An atomically thin sheet of CuScAsCl [R3m] (1 ML) was studied in DFT (LDA) (remark: doubtful), where its work function equals 3.88 eV.
The (001) surface of Cu-Ni-Sn compound Cu2Ni3Sn2 [C2/m] (4.8 Å slab) was studied in DFT (LDA), where its work function equals 4.34 eV.
The (110) surface of TiRu2Al [P4/mmm] (4.3 Å film) was studied in DFT (r2SCAN), where its work function equals 4.55 eV.
The (110) surface of CoNiCu [I4mm] (3.5 Å film) was studied in DFT (PBEsol), where its work function equals 4.90 eV.
Within DFT (LDA), the (010) surface of orthorhombic PtSi [Pnma] (7.2 Å film) is found to have a work function of 5.03 eV. In experiments on PtSi (Pnma), the work function is 5.4 eV (300 K).
The (010) surface of PtNiSi2 [Pmc21] (5.9 Å film) was studied in DFT (LDA), where its work function equals 4.83 eV.
Within DFT (r2SCAN), a ZrGeSi(110) slab [F222] (8.9 Å slab) is found to have a work function of 3.96 eV.
an ordered Hf0.2Zr0.8Se2(0001) slab [R-3m] (15.0 Å slab) was studied in DFT (PBEsol), where its work function equals 4.87 eV.
an InGa2B2P5(100) slab [I-4m2] (5.4 Å slab) was studied in LAK, where its work function equals 5.01 eV.
Within PBE+rVV10L, the (010) surface of lead tin selenide (Pb5SnSe6) [C2/m] (6.4 Å slab) (remark: doubtful: the k-mesh, or the interpolation on it, may be too coarse) is found to have a work function of 3.98 eV.
The (10-10) surface of manganese palladium germanide (MnPdGe) [P-62m] (4.1 Å slab) was studied in DFT (PBEsol), where its work function equals 4.51 eV.
The (100) surface of LaIrSi3 [I4mm] (8.5 Å film) was studied in DFT (PBEsol), where its work function equals 4.11 eV.
a Hf2P2S(11-20) slab [P-3m1] (3.8 Å slab) was studied in revPBE, where its work function equals 4.36 eV.
The (100) surface of Ti-Al compound TiAl2 [Cmmm] (7.8 Å slab) was studied in DFT (r2SCAN), where its work function equals 4.27 eV.
Within DFT (LDA), the (001) surface of palladium nickel silicide (PdNiSi2) [P2_1/m] (17.5 Å slab) is found to have a work function of 4.68 eV.
Within DFT (r2SCAN), a (001) slab of Ti-Zn compound Ti2Zn (approximately 11 Å thick) is found to have a work function of 3.95 eV.